NaTaO3 in R-3 by PBE0@PBE -> calculated energy gap 7.22 eV; vs experimental value: NaTaO3 (perovskite): band gap = 4.0 eV (approximate value)
tetragonal BaTiO3 in P4mm by r²SCAN -> calculated energy gap 2.23 eV; vs experimental value: band gap = 3.3 eV (n-type)
HfZr2O6 in #71, at 16 GPa by r²SCAN -> calculated energy gap 4.15 eV
Zn2SSe in P3m1 by HSE06@PBE -> calculated energy gap 2.60 eV
GaAl6NAs6 in #8 by HSE06@PBE -> calculated energy gap 1.38 eV
ordered MoTe1.5S0.5, two-dimensional (2D) nanosheet by GGA-PBE -> calculated energy gap 1.12 eV
GeTe, two-dimensional (2D) nanosheet by HSE06@PBE -> calculated energy gap 0.88 eV
LaNbCoAu in #38 by PW91 -> calculated energy gap 0.00 eV
SiBr4 in #14, +1% biaxial strain in the (100) plane by HSE06@PBE -> calculated energy gap 5.33 eV
Ca6Sb3Br2Cl in #157, on the lattice of Ca6As3Br2Cl by PBE0@PBE -> calculated energy gap 2.35 eV
RuFe3Si4 in R3, -1% biaxial strain in the (0001) plane by GW (G0W0@PBE) (remark: doubtful: the gap is so narrow that the bands may be crossed or inverted) -> calculated energy gap 0.12 eV
ordered Hg0.5Zn0.5S in #156, on the lattice of HgZnSe2 by PBE0 -> calculated energy gap 1.80 eV
Ti3SiO8 in #10, -3.6% biaxial strain in the (001) plane by GGA-PBE -> calculated energy gap 1.78 eV
WS2 in #194, +2.4% biaxial strain in the (0001) plane by GFN1-xTB (tight binding) -> calculated energy gap 1.32 eV; vs experimental value: unstrained WS2 (2H, P63/mmc): band gap = 1.35 eV (bulk)
CsCl-type CoTi by GGA-PBE -> calculated energy gap 0.00 eV; vs experimental value: band gap = 0 eV (a metal, no gap)
KMgLaMoO6 in #216 by r²SCAN -> calculated energy gap 2.32 eV